Computed values

DFT (LDA) gives a 2D slab of AsGeSe (C2/m, no. 12) (thickness 1 layer) an EA of 4.16 eV.

DFT (r2SCAN) gives the (100) face of AgAl2CuS4 (I-42m, no. 121) (film thickness 8.0 Å) an EA of 4.87 eV.